Calculated properties

Formula	Space group	Case	Functional	Remark	Result
Cd₄RbP₂Sb	R3̄m	-	DFT-r2SCAN	-	ρ_calc 5.415 g cm⁻³; average nearest-neighbor distance 2.753 angstrom; lattice parameter a 4.481 angstrom; cell length c 38.03 angstrom; average Sb-site bond length (6 nearest neighbors) 2.920 angstrom
tetragonal zircon bismuth vanadium tetraoxide	-	-	DFT-PBEsol	-	average electron effective mass 1.23 m_0
Bi₂Sc₆SbTe₃	C2/m	-	DFT-PBEsol	-	cell volume per atom 25.1 Å³ per atom
Sn₂FeSrGe	I4mm	-	DFT-PBEsol	-	K0 65 GPa
MnNa₂F₆	P3̄1m	AFM stacking of FM (101̄0) layers	r2SCANh	-	calculated bandgap energy 4.82 eV
tetragonal SiS2	I-42d	-	DFT-HSE06	-	average electron effective mass 0.51 m_0
EuBa₂Sb₂	P3̄m1	-	HSE12	-	cell volume per atom 42.4 Å³ per atom
In₅Ag	I4/mcm	P = 2 GPa	DFT-HSE06	-	calculated bandgap energy 0.00 eV
NaClF	I4/mmm	-	DFT-HSE06	-	calculated bandgap energy 3.64 eV
Pt₃Fe₃Nb₂	Pmmm	-	DFT-PBEsol	-	total magnetic moment per atom 0.44 μB per atom
AgBiTe₂ (silver bismuth ditelluride)	R3̄m	R3̄m symmetry prior to optimization	DFT-HSE06	doubtful: it includes the strain energy of another functional's geometry	ΔE (vs. R3m phase) -118.2 meV/atom
Ti3Ag3Au	Cmmm	-	MACE-MPA-0 (machine-learned potential)	-	θD from elastic constants 267.4 K
TiPt2SSe5	Cm	-	HSE06+D3	-	cell volume per atom 21.4 Å³ per atom
Al₄CoPt₂Ir	Cmmm	-	PBEsol+DMFT	-	largest paramagnetic-state d-shell local moment at long times 0.239 μ_B; highest instantaneous on-site magnetic moment of the d electrons 1.370 μ_B; mass enhancement m*/m 1.260
BiSbSe₃	Pm	-	DFT-r2SCAN	-	total-energy difference E − E(ordered P21/m) -3.053 meV/atom
CaIr2Sn7	I4/mmm	-	PET-OMat-S (machine-learned potential)	-	elastic stiffness c44 20.32 GPa; Poisson's ratio (Voigt–Reuss–Hill average) 0.360; longitudinal sound velocity vl (polycrystalline) 3.592 km s⁻¹; shear sound speed (polycrystalline) 1.678 km s⁻¹; θD from elastic constants 195.0 K
Na2O8IBr	I-4m2	-	DFT-PBEsol	-	hole effective mass (harmonic mean over directions) 3.035 m_0
ordered Hf₀.₈Zr₀.₂Fe	P4/mmm	-	DFT (LDA)	-	lowest Γ-point phonon frequency excluding acoustic modes (imaginary reported as negative) 43.73 cm⁻¹
MnMg₂CaSe₄	Fmmm	-	DFT-HSE06	-	lattice parameter a 5.629 angstrom; cell length c 11.07 angstrom; ρ_calc 4.352 g cm⁻³; average nearest-neighbor distance 2.724 angstrom
Al5P2As3	I-4m2	-	B3PW91	-	calculated bandgap energy 2.58 eV
ordered AsGaS₁.₅Te₁.₅	R3m	(0001)-plane biaxial strain: +0.5%	r2SCAN+rVV10	-	lattice parameter a 3.799 angstrom; cell length c 56.25 angstrom; ρ_calc 5.444 g cm⁻³; average nearest-neighbor distance 2.652 angstrom; d_min(S–first shell) 2.451 angstrom; distance from sulfur to the furthest atom in its first coordination sphere 2.779 angstrom
InTlNa₂I₄	Imma	-	DFT (LDA)	doubtful: it includes the strain energy of another functional's geometry	ΔEf -1.18 eV atom⁻¹
CaSr₂NAs	P4/mmm	-	PET-OMat-S (machine-learned potential)	-	K0 52 GPa
PdRb₂F₃I	Amm2	-	SevenNet-l3i5 (machine-learned potential)	-	arithmetic mean of the Voigt and Reuss shear moduli 7.07 GPa; E_VRH 18.32 GPa; Poisson's ratio (Voigt–Reuss–Hill average) 0.295; longitudinal sound velocity vl (polycrystalline) 2.353 km s⁻¹; shear sound speed (polycrystalline) 1.268 km s⁻¹; θD from elastic constants 144.3 K